pristine C54 TiSi2(001), B atom (bonded to 3 C, and to Si of the surface) of intact adsorbed BMe3, adsorbed at a surface density of 0.64 × 10¹⁴ per cm²
functional: r2SCAN+rVV10
remark: the thin slab distorts; the surface is metastable, as it has a lower form; a bond of the surface opens
minimum B–C bond length: 1.62 Å
longest B–C bond: 1.64 Å
adsorbate–substrate bond distance d(B–Si): 2.15 Å
height relative to the topmost heavy atom of the surface before adsorption: 1.9 Å